Calculated properties

## amorphous multicomponent oxide with In, Ga and Zn cations in a mole ratio of 10:1:1, O atom (bonded to 3 In and 1 Ga; 2.72 Å from the defect) at an O vacancy holding one H (charge +1; as H on metal; the missing O was bonded to 3 In and 1 Ga; nearest metals Ga at 1.8 Å, In at 2.2 Å, In at 2.5 Å, In at 2.8 Å and In at 3.6 Å)
LAK on r²SCAN geometries results
remark: such values missed their lab check; a learned potential made the glass; the structure isn't a minimum in HSE06
¹⁷O NMR quadrupolar coupling parameter C_Q: -2.41 MHz

## HfS2 in space group P-3m1 doped to 3.1×10²⁰ cm⁻³ with Ta on the Hf sublattice (2.08% of sites), bulk layered crystal, periodic array of neutral dopants, at the undoped r2SCAN+rVV10 lattice, no spin-orbit coupling
TASK on r²SCAN+rVV10 geometries results
remark: not checked against measurements
fraction of the conduction band edge state on tantalum: 11 %
CBM exchange splitting ΔEex (minority − majority): 0.043 eV

## interstitial H near the interface of SiO2 on relaxed Si0.25Ge0.75(001), 0.4 Å into the Si0.25Ge0.75 from interface 1, bonded to 2 Si at charge +1, bonded to 1 Si at charge -1
HSE06 results
remark: one site in one model
net spin magnetic moment in charge state 0: 1 μ_B
shortest bond distance from the H atom, to a neighbouring Si, charge state 0: 1.492 Å
IAO-based partial atomic charge on H at total charge 0: -0.19 e
largest atomic Hirshfeld spin population, on Si, charge state 0: 0.44 μ_B

## F transport along the coincidence interface of Rh(111) with β-Si3N4(0001), matched at 25:3 surface cells, rotated by 30°, Si3N4 strained by 2% and 2%
RPBE results
remark: the same calculation in r2SCAN missed its lab check; an idealized interface
energy barrier for migration along [-101] of the pair formed by F on a Rh site and a Rh vacancy: 2.54 eV
energy barrier for migration along [1-21] of the pair formed by F on a Rh site and a Rh vacancy: 2.54 eV

## overall reaction TiF4(g) + 8 SiH2I2(g) = TiSi2(s) + 4 SiI4(g) + 2 SiF2(g) + 8 H2(g)
ωB97M-V with measured sublimation enthalpies and rev-vdW-DF2's formation energy of the solid results
remark: this method missed its lab check
reaction enthalpy at 298 K: 0.72 eV

## monoclinic HfO2 in P21/c, Ba on Hf's site next to interstitial F, in its lowest form at each charge
HSE06 results
remark: not checked against measurements
lowest principal value of the force dipole tensor at defect charge q = -1, Fermi level at the top of the valence band (positive when it dilates the crystal): 14.9 eV
middle eigenvalue of the elastic dipole tensor, charge state -1, EF at the valence band maximum (positive for lattice expansion): 28.1 eV
P_max(q = -1, EF = E_VBM), largest eigenvalue of the elastic dipole tensor (positive = expansion): 40.3 eV

## amorphous multicomponent oxide with In, Ga and Zn cations in a mole ratio of 3:1:1, O atom (neighbours Ga at 1.92 Å (which has 5 O), In at 2.10 Å (5 O), In at 2.15 Å (6 O); 2.5 Å from the defect) at an O vacancy holding one H (charge -1; as H on metal; the missing O was bonded to 2 In and 1 Ga; nearest metals In at 2.0 Å, Ga at 2.2 Å, In at 2.3 Å, In at 3.4 Å and Ga at 3.6 Å)
r2SCAN results
remark: such values missed their lab check; a learned potential made the glass; metals trap two of the electrons, and in HSE06 such forms are almost never as stable as charge +1
¹⁷O NMR quadrupolar coupling parameter C_Q: 3.96 MHz
η (EFG): 0.15

## amorphous multicomponent oxide with In, Ga and Zn cations in a mole ratio of 2:1:3, O atom (neighbours Ga at 1.89 Å (which has 4 O), Zn at 1.96 Å (4 O), Zn at 2.07 Å (4 O), In at 2.38 Å (3 O); 3.18 Å from the defect) at an O vacancy (charge 0; the missing O was bonded to 2 In and 2 Zn; nearest metals In at 1.6 Å, Zn at 1.8 Å, In at 2.3 Å, Zn at 2.5 Å and Zn at 3.4 Å), 1 eV broadening, energy scale calibrated to ZnO's measured peak
LAK with a full core hole on r²SCAN geometries results
remark: such values missed their lab check; a learned potential made the glass
oxygen K-edge photoabsorption onset (defined by σ reaching 0.25 Mb): 531.83 eV
spectral centroid Ec of the oxygen K-edge absorption in the range 528 to 548 eV: 538.42 eV
photon energy of the 1st of 4 absorption maxima at the oxygen K edge: 535.6 eV
O K-edge XAS peak position (peak 2 of 4): 539.5 eV
energy position of peak 3 of 4 in the O K-edge absorption spectrum: 544.8 eV
photon energy of the 4th of 4 absorption maxima at the oxygen K edge: 546.6 eV

## a-In-Zn-O (cation ratio In:Zn = 1:1), Zn atom (bonded to 3 O; to 4 O without the defect; 1.68 Å from the defect) at an O vacancy (charge 0; the missing O was bonded to 2 In and 2 Zn; nearest metals In at 1.4 Å, Zn at 1.7 Å, In at 2.6 Å, Zn at 2.7 Å and Zn at 3.0 Å)
LAK on r²SCAN geometries results
remark: such values missed their lab check; a learned potential made the glass; it may ionize in a larger cell
⁶⁷Zn quadrupolar coupling constant C_Q: 24.8 MHz

## clean nickel (111) surface, ordered monolayer of the amine C4H11N (R-NH2 → RNH2*, R = butyl), 4.81 molecules per nm², 1 per cell
rev-vdW-DF2 results
gauche defect count of the molecular tails: 0 per cell
avg. no. of bonds to substrate: 1 per molecule
adsorbate nitrogen to surface nickel bond length: 2.04 Å

## bare W(110), C atom (bonded to H, 2 C and Pt, and to W of the surface) of intact adsorbed Pt(MeCp)Me3, coverage 0.88 per nm²
RPBE ΔSCF on r²SCAN+rVV10 geometries results
remark: its lab check passed, but had no case like this; partly dissociated, with a bond stretched by over 18%; at best metastable, as a reacted form is lower
C 1s BE (vs. EF, one-point calibration to experiment): 284.19 eV

## zinc-blende GaAs in F-43m, beryllium atom occupying a gallium lattice site adjacent to a gallium vacancy, net spin 0 μB at charge 0 and 1 μB at charge -1, in a metastable form at charge -1
DD-r²SCAN results
remark: the same atoms are lower as another defect; the spin is unsure; may be a broken-symmetry spin state
total mass-weighted distortion ΔQ (0/-1): 3.92 amu^½ Å
peak atomic displacement for the 0/-1 charge-state pair: 0.25 Å

## initially bare InP(110), after adsorbing 10.9 I per nm², removal of one surface atom as PI3(g), 1.47 nm² cell
HSE06//r²SCAN+rVV10 results
remark: not checked against measurements; a rebuilt layer, which a real surface needn't reach; an upper bound
ΔE_removal at the most favorable site found, with any ligands drawn from the surface: 0.66 eV

## Y/P-codoped HfO2 in the antipolar Pbca phase, 6.25 cation% Y and 6.25 cation% P, stress-free, one quasi-random Hf28Y2P2O64 cell
PBEsol results
remark: not checked against measurements
minimum pseudocubic lattice parameter: 5.064 Å
intermediate pseudocubic lattice parameter: 5.072 Å
largest of the three pseudocubic cell lengths: 5.219 Å

## single C adatom on the Pd(100) surface
PBEsol results
remark: not checked against measurements
adsorption energy relative to the free atom (negative = bound): -8.758 eV

## α-Al2O3 in R-3c, chlorine atom occupying an oxygen lattice site adjacent to a hafnium atom occupying an aluminum lattice site, charge +1, spin 1/2, about C1 symmetry, nucleus: Al with 6 O at 1.81 to 1.99 Å, 3.19 Å from the atom with the most spin
r²SCAN on HSE06 geometries results
aluminum-27 nuclear quadrupole coupling eQV_zz/h: -3.70 MHz
local spin population from Voronoi analysis: 0.005 electrons

## amorphous multicomponent oxide with In, Ga and Zn cations in a mole ratio of 1:2:1, O atom (neighbours Ga at 1.81 Å (which has 4 O), Zn at 1.95 Å (4 O), In at 2.19 Å (6 O)), defect-free, quenched sample 7
LAK ΔSCF on r²SCAN geometries results
remark: not checked against measurements; a learned potential made the glass
ΔBE(O 1s) relative to the O mean in the defect-free film: -0.37 eV

## amorphous HfO2 film with Ti3AlC(001) top and bottom electrodes, Al atom (bonded to 1 F at 1.95 Å and 8 Ti at 2.72 to 3.19 Å; bonded to the added F; in the electrode's outer plane) at F on O's site (1.8 Å into the amorphous HfO2 from the electrode's outer plane) in a stack
r2SCAN results
remark: one small model of the interface; the stack's own moments are left out
ground-state QTAIM charge of Al: -0.57 e

## 4H-SiC, fluorine atom occupying a carbon lattice site adjacent to a vanadium atom occupying a silicon lattice site, 4H polytype, charge +1, spin 3/2, on the hexagonal site of C and the quasi-cubic site of Si, about C1 symmetry, nucleus: Si with 4 C at 1.86 to 1.89 Å, 3.12 Å from the atom with the most spin
PBEsol on HSE06 geometries results
remark: this charge is never the stable one; a state with opposed spins is lower; the ground state is unsure
local spin population from Voronoi analysis: 0.022 electrons

## Hf0.5Zr0.5O2:Ge,Ce (3.12 and 3.12 cat%, respectively) in the monoclinic P21/c phase, stress-free, one quasi-random Hf15Zr15GeCeO64 cell
r2SCAN results
remark: not checked against measurements
minimum pseudocubic lattice parameter: 5.141 Å
intermediate pseudocubic lattice parameter: 5.180 Å
largest of the three pseudocubic cell lengths: 5.350 Å

## GaN in the NaCl (B1) structure containing 8.33% magnesium and 8.33% germanium on the metal sites, stress-free, one quasi-random Ga40Mg4Ge4N48 cell
PBEsol results
remark: not checked against measurements
a lattice parameter: 4.226 Å

## hexagonal GaN, cadmium atom occupying a gallium lattice site adjacent to an interstitial fluorine atom, charge -1, C1 but nearly Cs symmetry
HSE06 at r²SCAN's lattice results
average F–Ga bond length over 2 bonds to the defect F: 2.034 Å

## Cl loss from MoOCl4* to give MoOCl3* and Cl* on the Si-terminated (110) facet of Mo3Si already carrying 5.2 I adatoms per nm², 1.35 nm² cell
harmonic transition-state theory on RPBE//rev-vdW-DF2 results
remark: only an estimate, as no saddle converged; may be too fast, as any rise to the separated fragments isn't counted
log10 k_fwd (s⁻¹) at 200 °C: 9.0
log10 k_fwd (s⁻¹) at 300 °C: 9.6
log10 k_fwd (s⁻¹) at 400 °C: 10.1

## Si-Ge bond breaking by H2O in the water-solvated SiH2(GeH3)-GeH3 cluster model of SiGe, 1 further explicit water, in pure water, direct path with no adduct
DLPNO-CCSD(T)/CBS//B3LYP-D4 plus ωB97M-V/SMD solvation results
remark: this method missed its lab check
ΔGRC relative to isolated reactants (T = 25 °C): 22.6 kJ/mol
G(TS) − G(separated reactants) at 25 °C for forming Si-O, breaking Si-Ge and transferring H: 153.9 kJ/mol
free energy of the product complex with respect to the isolated reactants at 25 °C: -26.3 kJ/mol